Computed values

Calculations on the junction between Al0.125In0.875As and InP0.5625As0.4375, strained to In0.625Al0.375As (001) with HSE06 + spin-orbit coupling yield a conduction band step from Al0.125In0.875As to InP0.5625As0.4375 of 0.0869 eV, a valence band step from InP0.5625As0.4375 to Al0.125In0.875As of 0.205 eV, a computed energy gap of Al0.125In0.875As of 0.592 eV and a computed energy gap of InP0.5625As0.4375 of 0.884 eV.
Calculations on Si/Si0.34375Ge0.65625 on Si0.75Ge0.25(001) with HSE06 + spin-orbit coupling yield a conduction band step from Si to Si0.34375Ge0.65625 of 0.392 eV, a valence band step from Si0.34375Ge0.65625 to Si of -0.563 eV, a computed energy gap of Si of 0.961 eV and a computed energy gap of Si0.34375Ge0.65625 of 0.789 eV.
With HSE06 + spin-orbit coupling, we obtain for the junction between Ga0.6875In0.3125Sb and AlSb, strained to In0.25Al0.75Sb (001) a conduction band step from Ga0.6875In0.3125Sb to AlSb of 0.690 eV, a valence band step from AlSb to Ga0.6875In0.3125Sb of 0.426 eV, a computed energy gap of Ga0.6875In0.3125Sb of 0.255 eV and a computed energy gap of AlSb of 1.37 eV.
Calculations on Al0.25Ga0.75P/ZnS0.5Se0.5 on AlP(110) with HSE06 + spin-orbit coupling (remark: this method failed a lab check: barrier for electrons) yield a conduction band step from Al0.25Ga0.75P to ZnS0.5Se0.5 of 0.0414 eV.
Calculations on Al0.1875Ga0.8125N/Al0.4375Ga0.5625N on Al0.1875Ga0.8125N(10−10) with HSE06 + spin-orbit coupling yield a conduction band step from Al0.1875Ga0.8125N to Al0.4375Ga0.5625N of 0.251 eV, a computed energy gap of Al0.1875Ga0.8125N of 3.62 eV and a computed energy gap of Al0.4375Ga0.5625N of 4.04 eV.
Calculations on LaScO3/KTa0.75Sb0.25O3 on KTa0.75Sb0.25O3(001) with a dielectric-dependent hybrid + spin-orbit coupling (remark: this method failed a lab check: barrier for electrons) yield a conduction band step from LaScO3 to KTa0.75Sb0.25O3 of -2.54 eV.
Calculations on the junction between GaSb and Al0.9375Ga0.0625As0.4375Sb0.5625, strained to Al0.9375Ga0.0625As0.4375Sb0.5625 (001) with HSE06 + spin-orbit coupling yield a conduction band step from GaSb to Al0.9375Ga0.0625As0.4375Sb0.5625 of -0.0105 eV, a valence band step from Al0.9375Ga0.0625As0.4375Sb0.5625 to GaSb of 0.824 eV, a computed energy gap of GaSb of 0.702 eV and a computed energy gap of Al0.9375Ga0.0625As0.4375Sb0.5625 of 1.52 eV.
Calculations on SrZr0.75Hf0.25O3/KNbO3 on SrZr0.75Hf0.25O3(001) with a dielectric-dependent hybrid + spin-orbit coupling (remark: this method failed a lab check: barrier for electrons) yield a conduction band step from SrZr0.75Hf0.25O3 to KNbO3 of -2.55 eV.
With HSE06 + spin-orbit coupling, we obtain for the junction between Ga0.875In0.125As and Ga0.75In0.25As, strained to GaAs (001) a conduction band step from Ga0.875In0.125As to Ga0.75In0.25As of -0.0918 eV, a valence band step from Ga0.75In0.25As to Ga0.875In0.125As of -0.0478 eV, a computed energy gap of Ga0.875In0.125As of 1.09 eV and a computed energy gap of Ga0.75In0.25As of 0.950 eV.
Calculations on Zn0.8125Cd0.125Mg0.0625S0.3125Te0.6875/Al0.4375Ga0.5625As0.3125Sb0.6875 on Hg0.25Mg0.75Se(110) with HSE06 + spin-orbit coupling (remark: this method failed a lab check: barrier for electrons) yield a conduction band step from Zn0.8125Cd0.125Mg0.0625S0.3125Te0.6875 to Al0.4375Ga0.5625As0.3125Sb0.6875 of 0.301 eV.
With HSE06 + spin-orbit coupling, we obtain for Al0.1875Ga0.8125P0.5625Sb0.4375/InAs on In0.625Ga0.375As(001) a conduction band step from Al0.1875Ga0.8125P0.5625Sb0.4375 to InAs of -0.807 eV, a valence band step from InAs to Al0.1875Ga0.8125P0.5625Sb0.4375 of 0.118 eV, a computed energy gap of Al0.1875Ga0.8125P0.5625Sb0.4375 of 1.01 eV and a computed energy gap of InAs of 0.325 eV.
With HSE06 + spin-orbit coupling, we obtain for the junction between InP0.9375As0.0625 and In0.625Al0.375P0.6875Sb0.3125, strained to InAs (001) a conduction band step from InP0.9375As0.0625 to In0.625Al0.375P0.6875Sb0.3125 of 0.434 eV, a valence band step from In0.625Al0.375P0.6875Sb0.3125 to InP0.9375As0.0625 of -0.283 eV, a computed energy gap of InP0.9375As0.0625 of 0.947 eV and a computed energy gap of In0.625Al0.375P0.6875Sb0.3125 of 1.10 eV.
With HSE06 + spin-orbit coupling, we obtain for the junction between Ga0.5In0.5As and Al0.5625In0.4375As, strained to InP (001) a conduction band step from Ga0.5In0.5As to Al0.5625In0.4375As of 0.582 eV, a valence band step from Al0.5625In0.4375As to Ga0.5In0.5As of 0.294 eV, a computed energy gap of Ga0.5In0.5As of 0.652 eV and a computed energy gap of Al0.5625In0.4375As of 1.53 eV.
With HSE06 + spin-orbit coupling, we obtain for Si0.03125Ge0.96875/Si0.8125Ge0.1875 on Si(110) a conduction band step from Si0.03125Ge0.96875 to Si0.8125Ge0.1875 of -0.104 eV and a computed energy gap of Si0.8125Ge0.1875 of 0.955 eV.
With HSE06 + spin-orbit coupling, we obtain for AlN/In0.0625Al0.8125Ga0.125N on AlN(0001) a conduction band step from AlN to In0.0625Al0.8125Ga0.125N of -0.656 eV, a computed energy gap of AlN of 5.64 eV and a computed energy gap of In0.0625Al0.8125Ga0.125N of 4.74 eV.
With HSE06 + spin-orbit coupling, we obtain for In0.3125Al0.6875As/InP on InP(001) a conduction band step from In0.3125Al0.6875As to InP of -0.489 eV, a valence band step from InP to In0.3125Al0.6875As of 0.164 eV, a computed energy gap of In0.3125Al0.6875As of 1.71 eV and a computed energy gap of InP of 1.38 eV.